r2SCAN-D4//PBE0-D3(BJ) run on gas-phase reaction BCl(NMe2)2 → BCl(NMe2) + NMe2 (remark: not checked against measurements) finished: BDE at 298 K = 425.0 kJ mol⁻¹
HISS run on (Al2Ga)≡N• dangling bond near the Si3N4/polar Al0.25Ga0.75N interfaces, 0.8 Å into the Al0.25Ga0.75N from interface 2, the N face, (000-1), of Al0.25Ga0.75N against Si3N4, total charge 0, reaction: N-H + H′2 → N-H′ + HH′ (remark: one path at one site in one model; an end point may not be fully relaxed; the path dips below its end; not checked against measurements) finished: energy of the final state with respect to the neutral passivated site alone and a free H2 molecule = 0.33 eV
ωB97M-V//ωB97X-D3(BJ) run on gaseous Cu(acac)2, name: bis(acetylacetonato)copper (remark: not checked against measurements) finished: vertical ionization energy = 8.27 eV, EA_v = 0.30 eV, adiabatic electron affinity (EA_a) = 1.28 eV, E(neutral) − E(anion) at the anion's equilibrium geometry = 2.45 eV
PBE0-D3(BJ)/SMD//B3LYP-D4 run on HF-mediated Al–O bond scission in [Al(OH)3–OSi(OH)3]⁻ (Al silicate cluster model) in water, 3 further explicit waters, etchant at 1 mol/L, a path on which the metal first binds the new group (remark: this method missed its lab check; includes the metal's uptake of water; the metal may hold too few waters; forms with a further bridge, which can be much lower, were left out) finished: G(reactant complex) − G(separated reactants) at 25 °C = -11.7 kJ mol⁻¹, relative Gibbs energy of TS1 (Al-F formation, 25 °C, separated reactants taken as zero) = 26.2 kJ mol⁻¹, free-energy difference at 25 °C (first intermediate, with the bond intact and a non-water entering group attached to the metal, minus separated reactants) = -43.8 kJ mol⁻¹, ΔG(separated reactants → TS2) at 25 °C with 2 H transfers in TS2 = 21.0 kJ mol⁻¹, Gibbs free energy change at 25 °C from the separated reactants to the second intermediate, with the bond intact and a new non-water ligand on the metal center = 2.5 kJ mol⁻¹, relative free energy of the product complex (PC) at 25 °C, with the sum of the isolated reactants set to zero = -23.7 kJ mol⁻¹
r2SCAN+rVV10 run on a-SiN:H ([H] = 20 at.%, cell composition Si44N62H26), reaction Si-H + HF → Si-F + H2 of one molecule with one Si-H bond, at one 1.49 Å bond picked for a low product, with the attacked Si bonded to 1 H and 3 N, and the leaving H to 1 Si (remark: this method missed its lab check on reaction energies; the glass is a bond-switching model) finished: G(products) − G(reactants) at 25 °C with the by-product in the gas phase and each gas at 1 bar = -1.72 eV, G(products) − G(reactants) at 400 °C with the by-product in the gas phase and each gas at 1 bar = -1.64 eV, G(products) − G(reactants) at 900 °C with the by-product in the gas phase and each gas at 1 bar = -1.56 eV
DFT-r2SCAN run on amorphous In-Ga-Zn-O (In:Ga:Zn = 3:1:1), O atom (bonded to 3 In at 2.07 to 2.15 Å), defect-free, quenched sample 3 (remark: such values missed their lab check; a learned potential made the glass) finished: nuclear quadrupole coupling constant C_Q of ¹⁷O = 5.08 MHz, electric field gradient asymmetry parameter = 0.63
r2SCAN ΔSCF on r2SCAN+rVV10 geometries run on adsorbate-free W (110) facet, surface W atom (bonded to 10 W, and to 2 C of the adsorbate; 0.1 Å above the adsorbate-free surface's top heavy atom; one of 2 alike) beside intact adsorbed aniline, coverage 0.88 per nm² (remark: its lab check passed, but had no case like this) finished: BE(W 4f7/2) relative to the Fermi edge with single-line experimental calibration = 31.27 eV, W 4f7/2 relative binding energy (substrate line set to zero) = -0.12 eV, initial-state W 4f7/2 chemical shift referenced to the substrate signal = -0.02 eV, ΔBE_final(W 4f7/2) vs. substrate peak = -0.10 eV
HSE06 on r2SCAN geometries run on amorphous form of InGaZnO4, O atom (bonded to 4 Zn; 2.74 Å from the defect) at interstitial H (charge -1; as H on metal; nearest metals Zn at 1.6 Å, Zn at 1.7 Å, Zn at 3.0 Å, Ga at 3.1 Å and Zn at 3.2 Å) (remark: such values missed their lab check; a learned potential made the glass; usually not the lowest form at this charge) finished: nuclear quadrupole coupling constant C_Q of ¹⁷O = -2.03 MHz
PBEsol on HSE06 geometries run on monoclinic HfO2 [P2_1/c], Cr on the Hf site (Cr_Hf), charge -1, spin 3/2, about C1 symmetry, nucleus: O with 1 Cr at 1.92 Å and 2 Hf at 2.02 to 2.11 Å, 1.92 Å from the atom with the most spin finished: Fermi contact hyperfine coupling a_iso of ¹⁷O = 3.46 MHz, ¹⁷O dipolar hyperfine coupling T (A∥ = a_iso + 2T) = 1.95 MHz, ¹⁷O NQCC = -2.07 MHz, ∫(ρ↑ − ρ↓) dV over the atom's Voronoi cell = 0.037 electrons
HSE06 ΔSCF on r2SCAN+rVV10 geometries run on amorphous SiO2 with a surface OH density of 4.1 nm⁻², Sn atom (in C2H6NSn; bonded to N, and to 3 O of the surface) of the adsorbed product of the step O-H* + (O)2Sn(NMe2)2* → (O)3Sn(NMe2)* + HNMe2 (earlier: Sn(NMe2)4 binds at O-H and loses NMe2 as HNMe2, then the grafted group loses NMe2 as HNMe2 to another O-H), coverage 0.69 per nm² (remark: not checked against measurements; one small patch, and a learned potential made the glass; the surface is metastable, as it has a lower form; the product may have lower forms) finished: core-level Sn 3d5/2 binding-energy shift (relative to Sn bonded to 4 N in gaseous Sn(NMe2)4) = 1.99 eV
r2SCAN+rVV10 run on tetragonal BaTiO3(001) thin film (space group P4mm) with platinum (001) top and bottom electrodes shorted together, 17 cation planes thick, ending in TiO2, fcc Pt strained to fit the film, abrupt single-domain model, at the interface that the polarization points away from (remark: not checked against measurements) finished: number of contacts per unit area between film O and electrode Pt atoms = 12.7 per nm², minimum distance between O in the film and Pt in the electrode = 2.11 angstrom, average length of interfacial contacts between O atoms of the film and Pt atoms of the electrode = 2.11 angstrom, number of contacts per unit area between film Ti and electrode Pt atoms = 25.4 per nm², minimum distance between Ti in the film and Pt in the electrode = 2.91 angstrom, average length of interfacial contacts between Ti atoms of the film and Pt atoms of the electrode = 2.91 angstrom
r2SCAN on HSE06 geometries run on diamond cubic Si [Fd-3m], interstitial Y, charge +2, spin 1/2, about C3v symmetry, nucleus: Si with 4 Si at 2.31 to 2.35 Å, 4.86 Å from the atom with the most spin (remark: the isotropic part lacks core polarization) finished: ²⁹Si Fermi contact term = -13.7 MHz, anisotropic part b of the silicon-29 hyperfine interaction (where A∥ = a + 2b) = 0.11 MHz
r2SCAN with semicore states run on amorphous In-Ga oxide (In:Ga = 1:2), Ga atom (bonded to 4 O at 1.80 to 1.86 Å), defect-free, quenched sample 1 (remark: such values missed their lab check; a learned potential made the glass) finished: ⁷¹Ga quadrupole coupling C_Q (eQV_zz/h) = 21.6 MHz
r2SCAN on r2SCAN+rVV10 geometries run on pristine RuAl (110) facet, surface Ru atom (bonded to 6 Al and 4 Ru, and to O of the adsorbate; level with the adsorbate-free surface's top heavy atom) beside intact adsorbed HCOOH, coverage 1.00 per nm² (remark: at best metastable, as a reacted form is lower) finished: Bader atomic charge q(Ru) in the electronic ground state = -1.53 e, Q_Bader of Ru (final state, incl. core-hole charge) = -1.40 e
DFT-HSE06 run on wurtzite GaN, N–B defect pair (N_i–B_Ga), in its lowest form at each charge (remark: not checked against measurements) finished: relaxation volume in charge state 0 = -1.7 Å³, slope of the defect formation energy versus biaxial strain in the (001) plane (tensile positive) for charge state 0 = -46 meV/%, lowest slope of formation energy vs. tensile strain among defect orientations, uniaxial stress along [100], charge 0 = -70 meV/%, highest slope of formation energy vs. tensile strain among defect orientations, uniaxial stress along [100], charge 0 = 92 meV/%
r2SCAN + Landauer transport run on 6.9 H atoms/nm² at the interface between CsCl-type NiAl(110) and CsCl-type NiAl(110), listed from the bottom up, close-packed rows parallel (remark: this method missed its lab check on sharp joins of pure metals; an idealized interface; a lower structure may exist) finished: resistance–area product (RA) = 0.404 fΩ m², average reflection probability R = 29.3 %, Landauer G/A = 0.7257 ×10¹⁵ S/m²
DFT-r2SCAN run on tetragonal ZrO2 (P42/nmc) with cation sites 3.12% occupied by Si and O sites 3.12% vacant, uncompensated, stress-free, one quasi-random Zr31SiO62 cell (remark: the same calculation in r2SCAN+rVV10 missed its lab check) finished: mean static relative permittivity at constant strain = 45.2, smallest principal component of the clamped static dielectric tensor = 20.5, median principal value of the static relative permittivity tensor, constant strain = 57.0, largest principal static dielectric constant at fixed strain = 58.1
LAK on r2SCAN geometries run on amorphous In-Ga-Zn-O (In:Ga:Zn = 1:1:4), Zn atom (bonded to 5 O at 1.90 to 2.36 Å), defect-free, quenched sample 2 (remark: such values missed their lab check; a learned potential made the glass) finished: ⁶⁷Zn quadrupolar coupling constant C_Q = -27.7 MHz
r2SCAN-D4//ωB97X-D3(BJ) run on the gas-phase dissociative ionization e⁻ + Me2S2 → CH3SSCH2 + H⁺ + 2 e⁻, parent molecule: dimethyl disulfide (remark: not checked against measurements) finished: thermodynamic threshold energy at 0 K = 17.43 eV
HSE06-D3(BJ) on r2SCAN+rVV10 geometries run on midpoint geometry between the AbA-BcB and AbA-CaC stacking orders of R-type bilayer MoSe2, at +1% biaxial strain, sites lettered from the bottom, anions in capitals (remark: not checked against measurements; sensitive to the layer spacing, which this method didn't relax) finished: total energy relative to the AbA BcB configuration = 28.46 meV per unit cell
r2SCAN+rVV10//rev-vdW-DF2 run on the reaction NH3* → NH2* + H* on Mo(110) precovered with 1.7 PhEt per nm², 1.75 nm² cell, PhEt: ethylbenzene (remark: the same calculation in rev-vdW-DF2 missed its lab check on clean surfaces' barriers; the search may have missed a lower arrangement of the layer; the clean surface's cell may differ in width) finished: transition-state destabilization relative to the clean surface, both energies referenced to the gas (positive = less stable) = 0.21 eV
HSE06 on r2SCAN+rVV10 geometries run on P21/c-phase ZrO2 doped with silicon (6.25% of cations) and containing uncompensated oxygen vacancies (3.12% of oxygen sites), stress-free, one quasi-random Zr30Si2O62 cell (remark: not checked against measurements) finished: highest occupied level relative to that of the polar Pca2_1 phase, aligned at the anions = 0.00 eV, CBM position referenced to the CBM of the polar Pca21 phase, using anion alignment = -0.25 eV
ωB97M-V//ωB97X-D3(BJ) run on gaseous MoH2CpI finished: spin multiplicity of the ground state = 1
DFT-HSE06 run on cubic SrTiO3, Nb on the Ti site (Nb_Ti), with the pure elements as reservoirs (remark: a hybrid suits this metal reservoir poorly; not checked against measurements) finished: defect formation energy with EF halfway between the VBM and CBM = -0.08 eV, favoured charge state with the Fermi energy at the middle of the band gap = 1 e, defect formation energy at the valence band maximum (q = +1) = -1.74 eV